Simulation summary

Calculations on Re on Sn's site in ordered inverse spinel Zn2SnO4 in P4122 with r2SCAN with HSE06 band edges yield a q_max (stable charge states) of 3 e and a minimum stable charge q_min of 0.00 e.

With r2SCAN ΔSCF on r2SCAN+rVV10 geometries, we obtain for a surface Zn atom (bonded to 3 O, and to Cl of the adsorbate; 1.3 Å below the adsorbate-free surface's top heavy atom) beside reacted SiHCl3 (split into Cl2HSi (on O) and Cl (on Zn)) on hydroxylated wurtzite ZnO(0001) with a bridging OH density of 5.6 × 10¹⁴ cm⁻² (coverage 0.92 per nm²) (remark: its lab check passed, but had no case like this; the slab has an unscreened polarization field; other products may be lower) a screening component of the substrate-referenced zinc 2p3/2 binding-energy shift of 0.05 eV.

Calculations on chlorine incorporated in place of oxygen in an amorphous In-Zn-O network (In-to-Zn ratio of 2 to 1) with HSE06 (remark: a learned potential made the glass; not checked against measurements; only 4 of 8 sites gave a value; a lower hop is often missed; one hop doesn't show how mobile it is; the sites that gave a value needn't be typical) yield a σ_site of the lowest single-jump barrier for Cl migration, charge +1 of 0.97 eV.

Calculations on the ligand transfer F* + B(CH3)3 → CH3* + BF(CH3)2, which hands CH3 to a top Hf atom (originally bonded to 5 F and 1 O) on amorphous HfO2 surface with an F coverage of 6.7 nm⁻² (1.19 nm² cell) with transition-state theory on RPBE//r2SCAN+rVV10 (remark: r2SCAN+rVV10 missed its lab check on barriers; a lower path may exist; one patch of a glass that a learned potential made; the surface is metastable, as it has a lower form) yield a log10 of the rate in s⁻¹ at which a free site reacts over the barrier with the gas at 1 Torr, 150 °C of -14.7, a log10 of the rate in s⁻¹ at which a free site reacts over the barrier with the gas at 1 Torr, 250 °C of -11.9 and a log10 of the rate in s⁻¹ at which a free site reacts over the barrier with the gas at 1 Torr, 350 °C of -10.0.

Calculations on In substituting for one Mo atom at a depth of 1.7 Å in Si-terminated hexagonal MoSi2(10-11) (In relaxes off the site) with rev-vdW-DF2 (remark: this method missed its lab check on pure metals) yield a ΔE_sub (In from InH3(g) − 3/2 H2(g), Mo to Mo(s)) of -0.42 eV and a segregation energy relative to the equivalent site 4.6 Å below the surface (negative if this site is favored) of -2.88 eV.

With r2SCAN, we obtain for a Zn atom (bonded to 4 O; 3.61 Å from the defect) at an O vacancy (charge +2; the missing O was bonded to 3 In and 1 Ga; nearest metals In at 2.2 Å, In at 2.3 Å, Ga at 2.4 Å, In at 2.5 Å and In at 3.3 Å) in amorphous In-Ga-Zn oxide (In:Ga:Zn = 2:1:1) (remark: such values missed their lab check; a learned potential made the glass; the sign means little, as η is near 1) a ⁶⁷Zn quadrupolar coupling constant C_Q of -16.1 MHz and a η_Q of 0.96.

Calculations on the decomposition of surface-bound MoF6 to surface-bound MoF5 and F on Mo(110) with 14.3 coadsorbed Al atoms per nm² (1.12 nm² cell) with harmonic transition-state theory on optB88-vdW//rev-vdW-DF2 (remark: the same calculation in rev-vdW-DF2 missed its lab check on clean surfaces' barriers; an adsorbed state may be short-lived; the saddle is mainly another motion than the bond's breaking; may be too fast, as any rise to the separated fragments isn't counted) yield a base-10 logarithm of the forward reaction rate constant in s⁻¹ at 200 °C of 9.1, a base-10 logarithm of the forward reaction rate constant in s⁻¹ at 300 °C of 9.5 and a base-10 logarithm of the forward reaction rate constant in s⁻¹ at 400 °C of 9.9.

With r2SCAN, we obtain for an O atom (bonded to 3 Ga; 2.62 Å from the defect) at an O vacancy holding one H (charge -1; as H on metal; the missing O was bonded to 1 In and 2 Ga; nearest metals Ga at 1.6 Å, In at 1.7 Å, Ga at 2.1 Å, Ga at 3.2 Å and Ga at 3.8 Å) in amorphous In-Ga oxide (In:Ga = 1:2) (remark: such values missed their lab check; a learned potential made the glass; metals trap two of the electrons, and in HSE06 such forms are almost never as stable as charge +1) a ¹⁷O NMR quadrupolar coupling parameter C_Q of 4.59 MHz and a η_Q of 0.46.

Calculations on one He atom in a-Hf2Si2O5N2 (at one cell's lowest site, centred 2.55 Å from the nearest atom of the undisturbed glass, closest contact He to O 2.59 Å) with r2SCAN+rVV10 (remark: not checked against measurements; a learned potential made the glass; a structure isn't fully relaxed) yield a solution energy (relative to the free gas, negative if bound) of 0.06 eV and a zero-point energy (ZPE) contribution to the energy of solution of 0.04 eV.

With HSE06 on r2SCAN geometries, we obtain for an O atom (neighbours Ga at 1.91 Å (which has 4 O), Zn at 1.94 Å (4 O), Zn at 1.99 Å (3 O), Zn at 2.13 Å (4 O); 2.28 Å from the defect) at an O vacancy (charge +2; the missing O was bonded to 1 Ga and 3 Zn; nearest metals Zn at 2.2 Å, Zn at 2.3 Å, Zn at 2.3 Å, Ga at 2.7 Å and Zn at 3.2 Å) in amorphous mixed oxide of indium, gallium and zinc in the atomic proportions 1:1:2 (remark: such values missed their lab check; a learned potential made the glass; the sign means little, as η is near 1) a ¹⁷O NMR quadrupolar coupling parameter C_Q of 2.14 MHz and a η_Q of 0.84.

Calculations on the reaction CHCHCHCHCCH* → CHCCHCHCCH* + H* on W(110) with harmonic transition-state theory on optB88-vdW//rev-vdW-DF2 (remark: the same calculation in rev-vdW-DF2 missed its lab check on barriers) yield a base-10 logarithm of the forward reaction rate constant in s⁻¹ at 200 °C of 8.7, a base-10 logarithm of the forward reaction rate constant in s⁻¹ at 300 °C of 9.5, a base-10 logarithm of the forward reaction rate constant in s⁻¹ at 400 °C of 10.0 and a log10 of the reverse rate coefficient in s⁻¹ per surface site at 300 °C, for unit coverages of the reacting species of -1.3.

With r2SCAN, we obtain for Si2N2O in Cmc21, orthorhombic (sinoite structure, axes c < b < a, in tension along [010], other stresses relaxed) a transverse strain ε_⊥ orthogonal to [100] and the load under an applied tensile strain of 1% of -0.1 %, a transverse strain ε_⊥ orthogonal to [100] and the load under an applied tensile strain of 2.5% of -0.2 %, a transverse strain ε_⊥ orthogonal to [100] and the load under an applied tensile strain of 5% of -0.5 %, a transverse strain ε_⊥ orthogonal to [100] and the load under an applied tensile strain of 7.5% of -0.9 %, a transverse strain ε_⊥ orthogonal to [100] and the load under an applied tensile strain of 10% of -1.4 % and a transverse strain ε_⊥ orthogonal to [100] and the load under an applied tensile strain of 12.5% of -2.0 %.